a-Si3N4 surface bearing 4.3 NH2 groups and 4.3 NH groups per nm², reaction CHO2* + H2O → HCOOH + OH* at a full inhibitor layer of HCOOH (bound by HCOOH + NH2* → CHO2* + NH3; 4.3 per nm²), 1.16 nm² cell, gas at 10 Pa
functional: transition-state theory on HSE06-D3(BJ)//r²SCAN+rVV10
remark: r2SCAN+rVV10 missed its lab check on layers' densities and losses; its edge-sharing tetrahedra may be unusually reactive; one patch of a glass that a learned potential made; the loss may only thin the layer; the slab has a lower form
log₁₀ of the net reaction rate per surface site (s⁻¹) at 150 °C, side reactions ignored: -3.8
log₁₀ of the net reaction rate per surface site (s⁻¹) at 250 °C, side reactions ignored: -3.1
log₁₀ of the net reaction rate per surface site (s⁻¹) at 350 °C, side reactions ignored: -2.6
log₁₀ of the net reaction rate per surface site (s⁻¹) at 450 °C, side reactions ignored: -2.2